PBEsol ΔSCF on r2SCAN+rVV10 geometries predicts that a C atom (in C12H30HfN3; bonded to 2 H, N and C; one of 6 alike) of the adsorbed product of the step Si-H* + Hf(NEt2)4 → Si-Hf(NEt2)3* + HNEt2 on H–Si(100)(2×1) with one Si–H bond per dimer atom (coverage 0.85 per nm²) (remark: not checked against measurements; the product may have lower forms) has a core-level C 1s binding-energy shift (relative to C bonded to 2 H, N and C in gaseous Hf(NEt2)4, a mean over 8 such atoms) of 0.08 eV.
HSE06 ΔSCF on r2SCAN geometries gives a vacancy–S defect pair (V(C)–S(C)) in carbon (C) (space group Fd-3m) (charge -2, atom: C with 3 C at 1.51 to 1.52 Å and 1 S at 2.00 Å, 2.0 Å from the defect) (remark: such values missed their lab check; one k-point can split like atoms by about 0.3 eV) a C 1s BE shift vs. pristine crystal of -3.52 eV.
r2SCAN ΔSCF on r2SCAN+rVV10 geometries predicts that a C atom (in C12H14Hf; bonded to 3 H and C; one of 2 alike) of the adsorbed product of the step O-Hf(MeCp)2(OMe)* + H → O-Hf(MeCp)2* + MeOH (earlier: Hf(MeCp)2Me(OMe) binds at O-H and loses Me as CH4) on α-cristobalite SiO2(101) surface with 4.9 single silanol groups per nm² (coverage 0.61 per nm²) (remark: not checked against measurements; the product may have lower forms) has a core-level C 1s binding-energy shift (relative to C bonded to 3 H and C in gaseous Hf(MeCp)2Me(OMe)) of -0.30 eV and an initial-state part of the C 1s shift (relative to C bonded to 3 H and C in gaseous Hf(MeCp)2Me(OMe)) of 0.35 eV.
r2SCAN ΔSCF on r2SCAN+rVV10 geometries gives a C atom (bonded to 3 H and N; one of 2 alike) of intact adsorbed HNMe2 on hydroxylated anatase TiO2(001) surface (4.7 terminal OH/nm²) (coverage 0.78 per nm²) (remark: not checked against measurements; the real surface's full reconstruction is left out; at best metastable, as a reacted form is lower) a C 1s BE shift from C bonded to 3 H and N in gas-phase Me2NH of -0.18 eV, an initial-state part of the C 1s shift (relative to C bonded to 3 H and N in gaseous HNMe2) of 1.24 eV and a final-state (screening) part of the C 1s shift (relative to C bonded to 3 H and N in gaseous HNMe2) of -1.42 eV.
HSE06 ΔSCF on r2SCAN+rVV10 geometries predicts that a C atom (bonded to 3 H and N; one of 4 alike) of intact adsorbed SiMe2(NMe2)2 on clean β-Si3N4(0001) slab (coverage 0.67 per nm²) (remark: not checked against measurements; the surface is metastable, as it has a lower form; at best metastable, as a reacted form is lower) has a C 1s binding energy shift relative to C bonded to 3 H and one N in gas-phase SiMe2(NMe2)2 of 0.20 eV.
r2SCAN ΔSCF on HSE06 geometries predicts that a C atom (bonded to 1 B at 1.66 Å and 3 Si at 1.88 to 1.98 Å; bonded to the added B; 1.3 Å into the 4H-SiC from the interface at the Si face (0001) of 4H-SiC) at a Si dangling bond (backed by three C) with B in place of the Si (charge 0; 1.2 Å into the 4H-SiC from the interface at the Si face (0001) of 4H-SiC) in a stack of SiO2 on 4H-SiC(0001) and (000-1) (remark: atoms' shifts narrowly missed their lab check; one small model of the interface) has a C 1s core-level shift relative to the mean binding energy inside defect-free 4H-SiC of 0.41 eV.
PBEsol ΔSCF on r2SCAN+rVV10 geometries predicts that a C atom (bonded to 3 C and Ru; one of 3 alike) of intact adsorbed (2,4-dimethylpentadienyl)(ethylcyclopentadienyl)ruthenium on hydroxyl-covered monoclinic HfO2(-111) with OH densities of 2.3 nm⁻² (terminal) and 2.3 nm⁻² (bridging) (coverage 0.76 per nm²) (remark: not checked against measurements) has a core-level C 1s binding-energy shift (relative to C bonded to 3 C and Ru in gaseous Ru(EtCp)(dmpd), a mean over 3 such atoms) of -0.06 eV.
RPBE ΔSCF on r2SCAN+rVV10 geometries gives a C atom (bonded to H, 2 C and Ru, and to Mo of the surface; C-C 1.44 to 1.49 Å, C-Ru 2.18 Å, C-surface Mo 2.46 Å) of intact adsorbed (benzene)(1,3-cyclohexadiene)ruthenium on bare Mo(110) (coverage 0.89 per nm²) (remark: not checked against measurements; partly dissociated, with a bond stretched by over 18%) a core-level C 1s binding-energy shift (relative to C bonded to H, 2 C and Ru in gaseous Ru(C6H6)(chd), 1.42, 1.43 and 2.13 Å from its heavy neighbours, after adding the adsorbate-free surface's work function) of -0.57 eV.
PBEsol ΔSCF on r2SCAN+rVV10 geometries predicts that a C atom (in C2H5; bonded to 2 H and C, and to In of the surface) of the adsorbed product of the step ZnEt2 → ZnEt* + Et* on bare InP(110) (coverage 0.68 per nm²) (remark: not checked against measurements; the product may have lower forms) has a shift in C 1s core-electron binding energy from that of C bonded to 3 H and C in gas-phase ZnEt2 of -2.18 eV.
PBEsol ΔSCF on r2SCAN+rVV10 geometries predicts that a C atom (in C2H6Ga; bonded to 3 H and Ga) of reacted GaMe3 (split into C2H6Ga (on Al and F) and CH3 (on Al)) on AlN(0001), with three F for every four top Al atoms (coverage 1.00 per nm²) (remark: not checked against measurements; the slab has an unscreened polarization field; other products may be lower) has a shift in carbon 1s binding energy from that of carbon bonded to 3 H and Ga in trimethylgallium vapour of 0.37 eV.
RPBE ΔSCF on r2SCAN+rVV10 geometries predicts that a C atom (in C4H10O2P; bonded to 3 H and C) of reacted BuPO3H2 (split into C4H10O2P (on W) and OH (on W)) on bare (110)-oriented tungsten surface (coverage 0.67 per nm²) (remark: not checked against measurements; other products may be lower) has a core-level C 1s binding-energy shift (relative to C bonded to 3 H and C in gaseous BuPO3H2, after adding the adsorbate-free surface's work function) of -1.23 eV.
HSE06 ΔSCF on r2SCAN+rVV10 geometries gives a C atom (in C2H6N; bonded to 3 H and N; one of 2 alike) of the adsorbed product of the step SiH(NMe2)3 → SiH(NMe2)2* + NMe2* on clean Ge(100)-p(2×2) with buckled dimers (coverage 0.78 per nm²) (remark: not checked against measurements; the product may have lower forms) a C 1s core-electron binding energy shift (ΔCEBE) from C attached to 3 H and one N in gaseous (Me2N)3SiH of -1.13 eV.